Calculated properties

When the Cu_Ni substitutional defect at the (011) twin boundary in MnP-type NiSi (replacing Ni at the most open boundary site, coverage of one solute atom per 0.66 nm²) is calculated with DFT-r2SCAN (remark: not checked against measurements), the segregation energy from a substitutional site in bulk NiSi (negative if bound) is -0.30 eV.

We ran r²SCAN+rVV10 on Si substituting for Ni at the coincidence interface of Pnma NiSi(010) with two sheets of graphene (substituting for Ni 1.9 Å from the interface plane, one antisite atom per 1.13 nm², matched at 4:21 surface cells, rotated by 12.6°, graphene strained by 2.4% and 1%) (remark: not checked against measurements; an idealized interface, with no sites tried inside the graphene) and found that its segregation energy from a substitutional site in bulk NiSi (negative if bound) is -1.94 eV.

When S substituting for Ni at the coincidence interface of Pnma NiSi(010) with Ta-terminated WC-type TaN(0001) (solute substitution for Ni at a distance of 0.5 Å from the interface plane, one solute per 1.42 nm², 5:19 surface-cell coincidence, 7.4° rotation, strain on TaN 3.5% and -3%) is calculated with DFT-r2SCAN (remark: not checked against measurements; an idealized interface, with no sites tried inside the TaN; the solute relaxes over 1 Å off that site), the segregation energy from a substitutional site in bulk NiSi (negative if bound) is -2.22 eV.